Compound & Symmetry & System & Functional & Result & measured \\
\hline
Cm$_{3}$BO$_{6}$ & No. 36 & - & r2SCAN+rVV10 & volume per atom 13 Å³/atom & - \\
Cs2RbI3 & I4/mmm & - & r²SCAN & volume per atom 56 Å³/atom & - \\
Sr$_{3}$SnS & No. 62 & - & GGA-PBE & total magnetic moment per atom 0.0 μB/atom & - \\
CrLaO₄Cl & No. 12 & - & derived from G0W0 from HSE06 & G0W0 correction to the HSE06 band gap 1.52 eV & - \\
SrPbP$_{2}$Se$_{6}$ & No. 2 & - & r2SCAN+rVV10 & formation energy per atom -0.8 eV per atom & - \\
Co7Si & Im-3m & - & r²SCAN & mass density 8.35 g cm⁻³; formation energy with respect to competing phases 10 meV/atom; cohesion energy 4.83 eV per atom; density of states at the Fermi level 0.77 per eV per atom & - \\
MoO3 & Pm & gap: HSE06, wavelength: 589, thickness: 500 & an independent-particle absorption spectrum (r2SCAN+rVV10, shifted to HSE06's gap) & calculated absorption onset relative to the band gap 2.12 eV; RI at 589 nm 2.42; birefringence at 589 nm 0.118 & MoO3 (Pnma): refractive index 2.3 \\
Cu$_{2}$WO$_{5}$ & No. 2 & - & r²SCAN & volume per atom 11 Å³/atom & - \\
Sc3Ti2Sb3 & P63/mcm & - & GGA-PBEsol & total magnetic moment per atom 0.0 μB/atom & - \\
Li$_{3}$InO$_{3}$ & No. 163 & - & r²SCAN & mass density 4.34 g cm⁻³; formation energy with respect to competing phases 18 meV/atom; cohesion energy 4.18 eV per atom & Li3InO3 (P-3c1): density 4.4 g/cm³ (single crystal, X-ray density, X-ray diffraction) \\
CaCuZn$_{2}$Al$_{4}$ & No. 123 & - & r²SCAN & bulk modulus B$_{0}$ 80 GPa & - \\
NdRe2Si2B & P4/mmm & - & r²SCAN & formation energy per atom -0.5 eV per atom & - \\